Calculated properties

conversion of the ring species cyclo[C(CH2CH3)(O)CHCHCHCH]* to cyclo[C(CH2CH3)(O)CCHCHCH]* with release of H* onto Ru(10-15); rev-vdW-DF2 (remark: not checked against measurements); reaction energy (each species adsorbed separately): -0.14 eV
the reaction BH3* → BH2* + H* on Mo(110) precovered with 8.9 Cl per nm², 1.12 nm² cell; rev-vdW-DF2 (remark: not checked against measurements; the layer rearranges into a higher form than its reference, and a lower one may exist); reaction energy (each species adsorbed separately): -0.24 eV
dissociation of an adsorbed C6 chain into CCCCC* and C* on the Al-terminated Al3Ti(110) surface, chain-C6: a chain of bare carbon atoms; optB88-vdW//rev-vdW-DF2 (remark: not checked against measurements); reaction energy (each species adsorbed separately): 0.26 eV
dissociation of adsorbed SiHOC(CF3)(CHC(CF3)(O)) into adsorbed SiOC(CF3)(CHC(CF3)(O)) and an adsorbed H atom on the (111) surface of Rh; r2SCAN+rVV10//rev-vdW-DF2 (remark: not checked against measurements; the slab's lower magnetic state isn't used); reaction energy (each species adsorbed separately): -0.25 eV